{"compound": "Ga-site Cu near the a-Al2O3/a-InGa3Zn2O8 interface", "system": "at a depth of 0.4 Å in amorphous InGa3Zn2O8 from interface 1, 4-fold coordinated by O", "method": "TASK", "remark": "one site in one model; the glass itself may hold the carrier; not converged with the cell's size", "transition level above valence band of amorphous InGa3Zn2O8 (-1/-2) [eV]": 2.44}
{"compound": "N on O's site with added H near the interface of amorphous HfO2 on amorphous InGa3Zn2O8", "system": "2.3 Å into the amorphous InGa3Zn2O8 from interface 1", "method": "r2SCAN", "remark": "one site in one model; a metastable level in HSE06; the glass itself may hold the carrier; the same calculation in HSE06 missed its lab check", "transition level above valence band of amorphous InGa3Zn2O8 (+2/+1) [eV]": 1.08, "transition level above valence band of amorphous InGa3Zn2O8 (+1/0) [eV]": 0.32}